Formula	Symmetry	Case	Functional	Result
Mo2NbVO10	P4mm	neutral C at an interstitial site (C_i), 28-atom cell	PBEsol	density of states within about 0.4 eV of the Fermi level 0.256 states/eV per atom; spin polarisation near the Fermi level 0.33 %; net spin moment of the cell 1.201 μB; largest spin moment on one atom 0.447 μB
Al4Cu3(11-20) slab	R-3m	7.0 Å film	optB88-vdW	work function 4.27 eV
CuAuSrSi2	I-4m2	-	LDA	density of states within about 0.4 eV of the Fermi level 0.318 states/eV per atom
PtTiO4	I4_1md	-	r2SCAN	lattice constant a 6.497 Å; lattice constant c 6.086 Å; density 7.936 g/cm³; mean distance to the nearest neighbour 1.947 Å; shortest distance between two atoms 1.926 Å
ZrPtSi	P63mc	-	PBEsol	computed band gap 0.00 eV
AlZnNO(100) slab	Pca2_1	11.0 Å film	HSEsol	computed band gap 2.97 eV
Ti6Ni7	R-3m	-	PBEsol	lowest optical phonon at the zone centre (negative if imaginary) 90.54 cm⁻¹
PdSrSb	-	(11-20) slab, about 9 Å thick (on the ordered crystal's own axes), with As for the outermost Sb	PBEsol	density of states within about 0.2 eV of the Fermi level 0.787 states/eV per atom